DFT results

At the PBEsol level, tetragonal CuGaAl (P4/nmm) shows a formation energy per atom of -0.15 eV atom⁻¹.
At the PBEsol level, monoclinic Li3CeBiAs (C2/m) shows a formation energy per atom of -0.77 eV atom⁻¹.
According to HSE06, PtPdTe2Se2 (P21/c) (remark: doubtful: it includes the strain energy of another functional's geometry) has a formation energy per atom of -0.26 eV atom⁻¹.
According to PBEsol, cubic Nb3Ga2C (P4132) has a formation energy per atom of -0.50 eV atom⁻¹.
According to WC, monoclinic La3ScAs4Te4 (Pm) (remark: doubtful: it includes the strain energy of another functional's geometry) has a formation energy per atom of -1.25 eV atom⁻¹.
According to OFR2, TiNbMo (P3m1) (remark: doubtful: it includes the strain energy of another functional's geometry) has a formation energy per atom of -0.08 eV atom⁻¹.
At the PET-OMAD-S (machine-learned potential) level, W4MoC5 (P-6m2) shows a formation energy per atom of -0.23 eV atom⁻¹.
At the LAK level, orthorhombic TaPtSi (Pnma) (remark: doubtful: it includes the strain energy of another functional's geometry) shows a formation energy per atom of -0.72 eV atom⁻¹.